trigonal C2HfTa (P-3m1) was studied in PBEsol, where its E_f equals -0.45 eV atom⁻¹. Within LDA, trigonal Au2MgSnY2 (P3m1) is found to have an E_f of -0.72 eV atom⁻¹. trigonal MgPbSeTe (P3m1) was studied in PET-OMAD-S (machine-learned potential), where its E_f equals -0.59 eV atom⁻¹. Within PBE+D3(BJ), trigonal ordered TiS0.5Se1.5 (P3m1) is found to have an E_f of -1.06 eV atom⁻¹. Within PET-MAD-S 1.6 (machine-learned potential), tetragonal AsAuCu2Se4 (P-42m) is found to have an E_f of -0.08 eV atom⁻¹. Within MACE-MPA-0 (machine-learned potential), PtCuAl (P3m1) is found to have an E_f of -0.36 eV atom⁻¹. Within revPBE, YNbSi2 (Pmc21) (remark: doubtful: it includes the strain energy of another functional's geometry) is found to have an E_f of -0.62 eV atom⁻¹. Ge2BiGaS5 (P3m1) was studied in LDA (remark: doubtful: it relaxed to a cell whose proportions differ from the given one's by over 8%), where its E_f equals -0.42 eV atom⁻¹. Within PBE+U, orthorhombic La4NaNiO8 (Cmmm) is found to have an E_f of -3.07 eV atom⁻¹. tetragonal BaPbS6Ti2 (P4/mmm) was studied in MACE-MPA-0 (machine-learned potential), where its E_f equals -1.20 eV atom⁻¹. Within PET-OMat-S (machine-learned potential), ZnAsS (Pnma) is found to have an E_f of -0.30 eV atom⁻¹. Within PW91, rhombohedral MgO2Pt (R-3m) is found to have an E_f of -1.48 eV atom⁻¹. BaPtAs (P213) was studied in PBE (remark: doubtful: it includes the strain energy of another functional's geometry), where its E_f equals -0.98 eV atom⁻¹. orthorhombic Al3AsIn3P3Sb2 (Amm2) was studied in SCAN (remark: doubtful: it includes the strain energy of another functional's geometry), where its E_f equals -0.37 eV atom⁻¹. Cs4BiNbCl12 (R-3m) was studied in r²SCAN (remark: doubtful: it includes the strain energy of another functional's geometry), where its E_f equals -1.84 eV atom⁻¹. Within r²SCAN, tetragonal O5TaV (I4mm) (remark: doubtful: it includes the strain energy of another functional's geometry) is found to have an E_f of -2.56 eV atom⁻¹.